{"compound": "c-BN", "system": "iron substitutional on boron (Fe_B), charge +1, no free-carrier scattering, 1e20 defects/cm³, 300 K, relaxation-time approximation", "method": "r2SCAN + T-matrix and Boltzmann transport", "remark": "this method missed its lab check on dopants that give free carriers; the defect's scattering is probably a little low", "cut-off frequency below which phonon modes account for 50% of the lattice heat conduction [THz]": 11, "phonon MFP at 50% thermal conductivity accumulation [nm]": 120}
{"compound": "β-Si3N4", "space_group": "P6_3/m, hexagonal", "system": "manganese substitutional on silicon (Mn_Si), charge -2, 5 unpaired electrons, no free-carrier scattering, 1e20 defects/cm³, 300 K, relaxation-time approximation", "method": "r2SCAN + T-matrix and Boltzmann transport", "remark": "this method missed its lab check on dopants that give free carriers; the defect's scattering is probably a little low; leaves out scattering by the defect's spin or reorientation; may not be converged in the phonon mesh; this method makes the pure crystal's conductivity far too high", "cut-off frequency below which phonon modes account for 50% of the lattice heat conduction [THz]": 2.6, "phonon MFP at 50% thermal conductivity accumulation [nm]": 540}
{"compound": "3C-SiC", "space_group": "F-43m", "system": "Sr on Si's site, charge +2, 2 unpaired electrons, no free-carrier scattering, 1e20 defects/cm³, 300 K, relaxation-time approximation", "method": "PBEsol (partly with r2SCAN force constants) + T-matrix and Boltzmann transport", "remark": "the same calculation in r2SCAN missed its lab check on dopants that give free carriers; the defect's scattering is probably a little low; leaves out scattering by the defect's spin or reorientation; may not be converged in the phonon mesh; from a small supercell, whose images affect the defect strongly", "cut-off frequency below which phonon modes account for 50% of the lattice heat conduction [THz]": 6.4, "phonon MFP at 50% thermal conductivity accumulation [nm]": 91}
{"compound": "C", "space_group": "Fd-3m, cubic", "system": "substitutional bromine atom (Br_C), charge +1, no free-carrier scattering, 1e20 defects/cm³, 300 K, relaxation-time approximation", "method": "PBEsol (partly with r2SCAN force constants) + T-matrix and Boltzmann transport", "remark": "the same calculation in r2SCAN missed its lab check on dopants that give free carriers; from a small supercell, whose images affect the defect strongly; the force constants are rough", "cut-off frequency below which phonon modes account for 50% of the lattice heat conduction [THz]": 9.5, "phonon MFP at 50% thermal conductivity accumulation [nm]": 130}
{"compound": "zinc-blende InP", "space_group": "F-43m, cubic", "system": "niobium substitutional on indium (Nb_In), neutral, 2 unpaired electrons, 1e20 defects/cm³, 300 K, relaxation-time approximation", "method": "PBEsol (partly with r2SCAN force constants) + T-matrix and Boltzmann transport", "remark": "the same calculation in r2SCAN missed its lab check; leaves out scattering by the defect's spin or reorientation; from a small supercell, whose images affect the defect strongly", "cut-off frequency below which phonon modes account for 50% of the lattice heat conduction [THz]": 1.2, "phonon MFP at 50% thermal conductivity accumulation [nm]": 510}
{"compound": "periclase (MgO)", "system": "selenium substitutional on oxygen (Se_O), neutral, 1e20 defects/cm³, 300 K, relaxation-time approximation", "method": "PBEsol (partly with r2SCAN force constants) + T-matrix and Boltzmann transport", "remark": "the same calculation in r2SCAN missed its lab check", "cut-off frequency below which phonon modes account for 50% of the lattice heat conduction [THz]": 5.6, "phonon MFP at 50% thermal conductivity accumulation [nm]": 29}
{"compound": "cubic BAs", "space_group": "F-43m, cubic", "system": "hydrogen substitutional on arsenic (H_As), neutral, H relaxed off the site, 1e20 defects/cm³, 300 K, relaxation-time approximation", "method": "r2SCAN + T-matrix and Boltzmann transport", "remark": "this method missed its lab check", "cut-off frequency below which phonon modes account for 50% of the lattice heat conduction [THz]": 1.8, "phonon MFP at 50% thermal conductivity accumulation [nm]": 570}
{"compound": "diamond-cubic Ge", "system": "substitutional magnesium atom (Mg_Ge), charge -2, no free-carrier scattering, 1e20 defects/cm³, 300 K, relaxation-time approximation", "method": "HSE06 (partly with r2SCAN force constants) + T-matrix and Boltzmann transport", "remark": "the same calculation in r2SCAN missed its lab check on dopants that give free carriers", "cut-off frequency below which phonon modes account for 50% of the lattice heat conduction [THz]": 1.1, "phonon MFP at 50% thermal conductivity accumulation [nm]": 610}
{"compound": "cubic In2O3", "system": "tin substitutional on indium (Sn_In), S6-symmetric In site, charge +1, no free-carrier scattering, 1e20 defects/cm³, 300 K, relaxation-time approximation", "method": "PBEsol (partly with r2SCAN force constants) + T-matrix and Boltzmann transport", "remark": "the same calculation in r2SCAN missed its lab check on dopants that give free carriers; the defect's scattering is probably a little low", "cut-off frequency below which phonon modes account for 50% of the lattice heat conduction [THz]": 1.5, "phonon MFP at 50% thermal conductivity accumulation [nm]": 120}
{"compound": "zinc-blende GaAs", "space_group": "F-43m", "system": "Nb on Ga's site, neutral, 2 unpaired electrons, 1e20 defects/cm³, 300 K, relaxation-time approximation", "method": "HSE06 (partly with r2SCAN force constants) + T-matrix and Boltzmann transport", "remark": "the same calculation in r2SCAN missed its lab check; leaves out scattering by the defect's spin or reorientation; from a small supercell, whose images affect the defect strongly", "cut-off frequency below which phonon modes account for 50% of the lattice heat conduction [THz]": 1.6, "phonon MFP at 50% thermal conductivity accumulation [nm]": 180}
{"compound": "α-Al2O3", "space_group": "R-3c, rhombohedral", "system": "nickel substitutional on aluminum (Ni_Al), charge +1, no free-carrier scattering, 1e20 defects/cm³, 300 K, relaxation-time approximation", "method": "HSE06 (partly with r2SCAN force constants) + T-matrix and Boltzmann transport", "remark": "the same calculation in r2SCAN missed its lab check on dopants that give free carriers; the defect's scattering is probably a little low", "cut-off frequency below which phonon modes account for 50% of the lattice heat conduction [THz]": 4.6, "phonon MFP at 50% thermal conductivity accumulation [nm]": 56}
{"compound": "diamond cubic Si", "space_group": "Fd-3m", "system": "vacancy on Si's site, charge +2, no free-carrier scattering, 1e20 defects/cm³, 300 K, relaxation-time approximation", "method": "PBEsol (partly with r2SCAN force constants) + T-matrix and Boltzmann transport", "remark": "the same calculation in r2SCAN missed its lab check on dopants that give free carriers; the change in the bonds probably reaches beyond the atoms calculated; from a small supercell, whose images affect the defect strongly; a lower structure may have been missed; this charge state may not be the stable one; rough, as an atom is too loosely held to be harmonic; sensitive to a small gap between the defect's levels", "cut-off frequency below which phonon modes account for 50% of the lattice heat conduction [THz]": 1.5, "phonon MFP at 50% thermal conductivity accumulation [nm]": 120}
{"compound": "wurtzite GaN", "space_group": "P6_3mc, hexagonal", "system": "phosphorus substitutional on nitrogen (P_N), neutral, 1e20 defects/cm³, 300 K, relaxation-time approximation", "method": "r2SCAN + T-matrix and Boltzmann transport", "remark": "this method missed its lab check", "cut-off frequency below which phonon modes account for 50% of the lattice heat conduction [THz]": 2.5, "phonon MFP at 50% thermal conductivity accumulation [nm]": 670}
{"compound": "monoclinic Ga2O3", "system": "vacant Ga lattice site, octahedral Ga site, charge -3, no free-carrier scattering, 1e20 defects/cm³, 300 K, relaxation-time approximation", "method": "r2SCAN + T-matrix and Boltzmann transport", "remark": "this method missed its lab check on dopants that give free carriers; the defect's scattering is probably a little low; a lower structure may have been missed; this charge state may not be the stable one", "cut-off frequency below which phonon modes account for 50% of the lattice heat conduction [THz]": 1.9, "phonon MFP at 50% thermal conductivity accumulation [nm]": 75}
{"compound": "wurtzite AlN", "system": "gallium substitutional on aluminum (Ga_Al), neutral, 1e20 defects/cm³, 300 K, relaxation-time approximation", "method": "PBEsol (partly with r2SCAN force constants) + T-matrix and Boltzmann transport", "remark": "the same calculation in r2SCAN missed its lab check", "cut-off frequency below which phonon modes account for 50% of the lattice heat conduction [THz]": 3.6, "phonon MFP at 50% thermal conductivity accumulation [nm]": 310}
{"compound": "cubic InAs", "space_group": "F-43m, cubic", "system": "germanium substitutional on arsenic (Ge_As), charge -1, no free-carrier scattering, 1e20 defects/cm³, 300 K, relaxation-time approximation", "method": "r2SCAN + T-matrix and Boltzmann transport", "remark": "this method missed its lab check on dopants that give free carriers; the defect's scattering is probably a little low; the change in the bonds probably reaches beyond the atoms calculated; the host's gap nearly or wholly closes in this functional", "cut-off frequency below which phonon modes account for 50% of the lattice heat conduction [THz]": 1.1, "phonon MFP at 50% thermal conductivity accumulation [nm]": 400}
{"compound": "zinc-blende AlAs", "space_group": "F-43m", "system": "interstitial O, charge -2, no free-carrier scattering, 1e20 defects/cm³, 300 K, relaxation-time approximation", "method": "r2SCAN + T-matrix and Boltzmann transport", "remark": "this method missed its lab check on dopants that give free carriers; the defect's scattering is probably a little low", "cut-off frequency below which phonon modes account for 50% of the lattice heat conduction [THz]": 1.5, "phonon MFP at 50% thermal conductivity accumulation [nm]": 410}
{"compound": "wurtzite ZnO", "space_group": "P63mc", "system": "vacancy on O's site, charge +2, no free-carrier scattering, 1e20 defects/cm³, 300 K, relaxation-time approximation", "method": "PBEsol (partly with r2SCAN force constants) + T-matrix and Boltzmann transport", "remark": "the same calculation in r2SCAN missed its lab check on dopants that give free carriers; the defect's scattering is probably a little low; a lower structure may have been missed; this charge state may not be the stable one", "cut-off frequency below which phonon modes account for 50% of the lattice heat conduction [THz]": 1.7, "phonon MFP at 50% thermal conductivity accumulation [nm]": 85}
{"compound": "cubic BP", "system": "silicon at an interstitial site (Si_i), neutral, 1e20 defects/cm³, 300 K, relaxation-time approximation", "method": "r2SCAN + T-matrix and Boltzmann transport", "remark": "this method missed its lab check", "cut-off frequency below which phonon modes account for 50% of the lattice heat conduction [THz]": 2.9, "phonon MFP at 50% thermal conductivity accumulation [nm]": 990}
{"compound": "GaInZnO4", "space_group": "R3m, rhombohedral", "system": "iron at an interstitial site (Fe_i), ordered model, charge +3, 5 unpaired electrons, no free-carrier scattering, 1e20 defects/cm³, 300 K, relaxation-time approximation", "method": "HSE06 (partly with r2SCAN force constants) + T-matrix and Boltzmann transport", "remark": "the same calculation in r2SCAN missed its lab check on dopants that give free carriers; the defect's scattering is probably a little low; leaves out scattering by the defect's spin or reorientation; the real, disordered material conducts heat much less well", "cut-off frequency below which phonon modes account for 50% of the lattice heat conduction [THz]": 1.2, "phonon MFP at 50% thermal conductivity accumulation [nm]": 360}
{"compound": "zinc-blende Ge0.5Si0.5", "system": "tantalum substitutional on germanium (Ta_Ge), ordered model, charge -1, 2 unpaired electrons, no free-carrier scattering, 1e20 defects/cm³, 300 K, relaxation-time approximation", "method": "HSE06 (partly with r2SCAN force constants) + T-matrix and Boltzmann transport", "remark": "the same calculation in r2SCAN missed its lab check on dopants that give free carriers; leaves out scattering by the defect's spin or reorientation; from a small supercell, whose images affect the defect strongly; the real, disordered material conducts heat much less well", "cut-off frequency below which phonon modes account for 50% of the lattice heat conduction [THz]": 1.3, "phonon MFP at 50% thermal conductivity accumulation [nm]": 760}